First-principles data

crystal; symmetry; case; functional; remark; result
Al2 In1 P3; #119; -; PET-OMat-S (machine-learned potential); -; volume 22.5 Å³/atom
CdI2-type HfSe₂; -; -; r2SCAN+D3(BJ); -; volume 25.2 Å³/atom
Au1 Ni1 Ti4; #123; -; hybrid DFT (HSE06); -; volume 15.6 Å³/atom
KSrBi; F-43m; -; DFT (r2SCAN); doubtful; hole mass (harmonic mean over directions) 2.736 m_e
PtAg3; Pm-3m; at 4 GPa; DFT (r2SCAN); -; mean Fermi velocity 9.432 10⁵ m/s
Ba1 Mg1 O2; #129; -; hybrid DFT (HSE06); -; theoretical band gap 4.19 eV
Cd4 Hg2 S3 Se2 Te1; #5; at 4 GPa; hybrid DFT (HSE06); -; volume 26.5 Å³/atom
Ga5 O4 Y3; #5; -; DFT-PBEsol; without LO-TO splitting; top optical phonon 631 cm-1
Al1 As1 Bi2 Ga2; #156; -; PET-MAD-S 1.6 (machine-learned potential); -; bulk modulus 48 GPa
Ti2Nb2Ru; R-3m; -; DFT-PBEsol; -; "density of states within about 0.4 eV of the Fermi level 1.093 states/eV per atom; shear modulus (Hill average) 50.51 GPa; Young's modulus (Hill average) 138.4 GPa; elastic constant C11 236.5 GPa; elastic constant C12 131.7 GPa; elastic constant C13 153.8 GPa"
BaMgCu; P4/nmm; -; HISS; -; bulk modulus 12 GPa
P1 S2; #12; -; r2SCAN+D3(BJ); without LO-TO splitting; top optical phonon 528 cm-1
Li1 Mg1 Sr2; #99; -; DFT-PBEsol; without LO-TO splitting; top optical phonon 259 cm-1
Al5 O3 P3; #25; -; hybrid DFT (HSE06); -; "theoretical smallest direct gap 1.462 eV; hole mass (harmonic mean over directions) 0.403 m_e; shear modulus (Hill average) 40.32 GPa; Young's modulus (Hill average) 105.0 GPa; Poisson's ratio (Hill average) 0.303; longitudinal speed of sound in a polycrystal 7.816 km/s"
Cd1 K1 Li1 O2; #156; -; MACE-MPA-0 (machine-learned potential); -; "shear modulus (Hill average) 26.52 GPa; Young's modulus (Hill average) 67.86 GPa; elastic constant C11 81.56 GPa; elastic constant C12 27.88 GPa; elastic constant C13 35.86 GPa; elastic constant C33 104.7 GPa"
Pd3 Si2; #166; (0001) plane strained biaxially by +1.2%; DFT-PBEsol; -; "density of states within about 0.2 eV of the Fermi level 0.487 states/eV per atom; mean in-plane stress, positive in tension 2.871 GPa"
Ir1 La1; #166; -; optB88-vdW; -; density of states within about 0.2 eV of the Fermi level 0.900 states/eV per atom
chalcopyrite ZnSnP₂; #122; -; PET-OMat-S (machine-learned potential); -; volume 23.2 Å³/atom
Au1 Cu2 Ni1 Sn8; #139; -; DFT-PBEsol; -; density of states within about 0.4 eV of the Fermi level 0.438 states/eV per atom
TaRu5; P-62m; -; LAK; -; volume 14.8 Å³/atom
Cu1 Ru2 W1; #123; -; mBEEF; -; "density of states within about 0.2 eV of the Fermi level 1.138 states/eV per atom; mean Fermi velocity 3.931 10⁵ m/s"
Cs2Na3H5; C2/m; -; PET-MAD-S 1.6 (machine-learned potential); -; volume 20.4 Å³/atom
Au1 Cs1 Hg1 Te2; #67; -; r2SCAN+D3(BJ); doubtful: it includes the strain energy of another functional's geometry; energy of formation -0.55 eV/atom
VWRuC; P-6m2; -; SevenNet-l3i5 (machine-learned potential); -; "shear modulus (Hill average) 56.65 GPa; Young's modulus (Hill average) 159.1 GPa; elastic constant C11 340.7 GPa; elastic constant C12 217.5 GPa; elastic constant C13 244.2 GPa; elastic constant C33 437.6 GPa"